DFT results

## CsCdFe2Cl8 in P-1, #2
r2SCAN+U+rVV10 results
mean electron effective mass: 26.00 m_e